amorphous SiO2 film surface with an areal OH density of 4.1/nm², reaction O-H* + AlMe3 → O-AlMe2* + CH4 (AlMe3 = trimethylaluminium) at a full inhibitor layer of bis(dimethylamino)dimethylsilane (bound by SiMe2(NMe2)2 + H* → SiC4H12N* + C2H7N; 2.1 per nm²), 10 Pa gas pressure, 1.45 nm² cell | transition-state theory on optB88-vdW//r2SCAN+rVV10 (remark: not checked against measurements; one patch of a glass that a learned potential made; the slab has a lower form; with estimated vibrations) | activation energy for reaction out of the adsorbed state from the Arrhenius equation at 250 °C: 1.20 eV | log10[k(250 °C)/s⁻¹] for the adsorbed precursor state reacting: 1.5 | log10 of the reverse rate constant in s⁻¹ at 250 °C: -5.1 | lg of the reactive collision probability at the surface at 250 °C: -5.5